First-principles data

ωB97M-V//ωB97X-D3(BJ) predicts that the gas-phase dissociation AlMe(nBu)⁺ → AlMe + nBu⁺ (rearranged) (remark: not checked against measurements) has a ΔE$_{diss}$(0 K) of 3.03 eV.

TASK on r2SCAN geometries predicts that R3m-structured InGaZnO$_{4}$ with 7.7×10²⁰ Zr atoms per cubic centimeter in place of 6.25% of its Zn atoms (crystal with Ga and Zn in separate layers, periodic array of neutral dopants, at the undoped r2SCAN lattice, no spin-orbit coupling) (remark: not checked against measurements) has an E$_{V}$(doped) − E$_{V}$(undoped) with the host cores aligned of -0.086 eV, a valence-band-edge spectral weight after doping of 80 %, an atom-projected weight of Zr at the valence band edge E$_{V}$ of 0.1 %, a ΔE$_{C}$ on doping (host-core aligned) of -0.082 eV, a spectral weight retained by the conduction band edge of 99 % and an atom-projected weight of Zr at the conduction band edge E$_{C}$ of 0.4 %.

LAK ΔSCF on r2SCAN geometries predicts that a hydroxyl's O at interstitial H (charge +1) in amorphous In-Ga-Zn-O (In:Ga:Zn = 1:4:1) (remark: a learned potential made the glass; some sites include a lasting rearrangement of the glass) has a 1σ of the O 1s CLS (N = 8 sites) of 0.41 eV.

PBEsol (partly with r2SCAN force constants) + T-matrix and Boltzmann transport gives F$_{O}$ in tetragonal GeO$_{2}$ (charge +1, no free-carrier scattering, 1e20 defects/cm³, averaged over directions) (remark: the same calculation in r2SCAN missed its lab check on dopants that give free carriers; the defect's scattering is probably a little low) a κ$_{lat}$ at 300 K with the defect modeled as a pure force-constant perturbation of 41.2 W/(m K).

PBEsol predicts that Mg/Hf co-doped rocksalt Al$_{0.67}$Sc$_{0.33}$N with 2.08% Mg and 2.08% Hf on the cation sites (stress-free, one quasi-random Al30Sc16HfMgN48 cell) (remark: not checked against measurements) has an a of 4.229 Å.

HSE06 predicts that Cu$_{Ga}$ in zinc-blende GaAs (F$\bar{4}$3m) (remark: spin-orbit coupling matters here, and is left out; may be too deep; less sure for a partly filled d or f shell; this method missed its lab check) has a (0/-1) acceptor level above the valence band of 0.21 eV, a (0/-1) acceptor level below the conduction band of 1.15 eV, a (-1/-2) double acceptor level above the valence band of 0.62 eV and a (-1/-2) double acceptor level below the conduction band of 0.74 eV. Experiment gives GaAs (F-43m) a defect level above the valence band of 0.15 eV (for Cu, first acceptor level), a defect level above the valence band of 0.14 eV (for Cu, acceptor, second of five levels) and a defect level above the valence band of 0.44 eV (for Cu, second acceptor level, Cu2-, substitutional). Experiment gives GaAs (zincblende, F-43m) a defect level above the valence band of 0.19 eV (for Cu, acceptor).

CCSD(T)//ωB97X-D3(BJ) gives gas-phase GeO(OH) fragmenting into Ge(OH) and atomic oxygen (remark: not checked against measurements) a bond cleavage energy at 0 K of 4.12 eV.

r2SCAN gives diffusion of the Al self-interstitial along the coincidence interface of Al3Sc(111) with N-terminated WC-type TaN(0001) (matched at 1:4 surface cells, rotated by 0°, TaN strained by -1.6% and -1.6%) (remark: this method missed its lab check; an idealized interface) an energy of the defect at the boundary minus that of the same defect in bulk Al$_{3}$Sc of -0.62 eV.